Computed values

With optPBE-vdW, we obtain for Hf3TiCr2Ir2 (space group I4mm) a density of electronic states g(E) within roughly 0.4 eV on either side of the Fermi level of 0.833 states/eV per atom, a near-EF spin polarization of -34.05 %, a maximum local spin moment of 1.000 Bohr magnetons and a mixing energy relative to Hf2CrIr and Ti2CrIr in the P4/mmm structure of 23.14 meV per atom.
Calculations on Ni-site Co in MnPd6Ni (space group P4/mmm) (substitution level 1/4) with DFT (PBEsol) yield a density of electronic states g(E) within roughly 0.4 eV on either side of the Fermi level of 1.263 states/eV per atom, a near-EF spin polarization of -22.44 %, a net μ_spin per cell of 25.65 Bohr magnetons and a maximum local spin moment of 3.914 Bohr magnetons.
With SG4, we obtain for a neutral P vacancy (site 1 of 2) in ZrP (space group R3m) (28-atom cell) a density of electronic states g(E) within roughly 0.4 eV on either side of the Fermi level of 0.399 states/eV per atom.
Calculations on Bi substituting for Ti (11-fold site) in Ti2Sn (space group P63/mmc) (1 in 24) with DFT (PBEsol) yield a density of electronic states g(E) within roughly 0.4 eV on either side of the Fermi level of 0.951 states/eV per atom.
With DFT (PBEsol), we obtain for Te-site As in AgCu2SbTe4 (space group I-42m) (substitution level 1/20) a density of electronic states g(E) within roughly 0.4 eV on either side of the Fermi level of 0.370 states/eV per atom.
With BEEF-vdW, we obtain for the neutral Pd vacancy (site 1 of 5) in Mn3Pd12Sb (space group P4/mmm) (cell size N_atoms = 32) a density of electronic states g(E) within roughly 0.4 eV on either side of the Fermi level of 0.740 states/eV per atom, a near-EF spin polarization of 2.63 %, a net μ_spin per cell of 27.53 Bohr magnetons and a maximum local spin moment of 3.981 Bohr magnetons.
With r2SCAN meta-GGA, we obtain for Ru5NiAl6 (space group P4/mmm) a density of electronic states g(E) within roughly 0.4 eV on either side of the Fermi level of 0.607 states/eV per atom.
Calculations on Ti6HfIn (space group Amm2) with DFT (PBEsol) yield a density of electronic states g(E) within roughly 0.4 eV on either side of the Fermi level of 1.217 states/eV per atom and a mixing energy relative to Ti3In and Ti3Hf in the P63/mmc structure of 47.00 meV per atom.
With DFT-LDA, we obtain for Sc3ZrGa12 (space group P4/mmm) a density of electronic states g(E) within roughly 0.4 eV on either side of the Fermi level of 0.371 states/eV per atom.
Calculations on N-site As (site 4 of 4) in Nb4W3C3N4 (space group P3m1) (with 25% arsenic) with HSE06 hybrid DFT yield a density of electronic states g(E) within roughly 0.4 eV on either side of the Fermi level of 0.203 states/eV per atom.
With r2SCAN meta-GGA, we obtain for Hf-site Zr (site 2 of 3) in Hf5TiC2N4 (space group C2/m) (with 10% zirconium) a density of electronic states g(E) within roughly 0.4 eV on either side of the Fermi level of 0.273 states/eV per atom.
With DFT-LDA, we obtain for Sn-site Bi in cubic inverse perovskite Ba3SnN (substitution level 1/8) a density of electronic states g(E) within roughly 0.4 eV on either side of the Fermi level of 1.066 states/eV per atom.
Calculations on Mg2CdSc6In3 (space group C2/m) with HSE06 hybrid DFT yield a density of electronic states g(E) within roughly 0.4 eV on either side of the Fermi level of 0.581 states/eV per atom, a G_VRH of 44.65 GPa, a modulus of elasticity (Hill average) of 109.3 GPa, a Poisson's ratio (Voigt–Reuss–Hill average) of 0.224, a polycrystalline longitudinal sound velocity of 5.120 km s⁻¹ and an aggregate shear-wave velocity VS of 3.055 km s⁻¹.
Calculations on the neutral Zr vacancy in Hf2Zr2Al3 (space group Cmmm) (cell size N_atoms = 28) with r2SCAN+SOC yield a density of electronic states g(E) within roughly 0.4 eV on either side of the Fermi level of 0.644 states/eV per atom.
Calculations on MgAuZn2 (space group I4/mmm) with r2SCAN meta-GGA yield a density of electronic states g(E) within roughly 0.4 eV on either side of the Fermi level of 0.222 states/eV per atom.
Calculations on N-site C in Zr3AlN2 (space group P63/mmc) (substitution level 1/12) with DFT (PBEsol) yield a density of electronic states g(E) within roughly 0.4 eV on either side of the Fermi level of 0.444 states/eV per atom.